First-principles data

monoclinic Ge₄SeTe₃(010) slab [P2/c], 16.5 Å film by DFT-r2SCAN => surface formation energy 0.19 J m-2
HfZrSn [P4/nmm], (100) surface, 6.1 Å film by DFT-PBEsol => surface formation energy 1.97 J m-2